DFT results

monoclinic Mo3VS4Te4 [No. 6]
functional: r²SCAN+D3(BJ)
lattice constant a: 5.816 Å
b-axis length: 3.350 Å
c: 13.15 Å

Au2Cu [Pnma], (010) surface, 8.0 Å film
functional: MACE-MPA-0 (machine-learned potential)
surface formation energy: 0.9 J m-2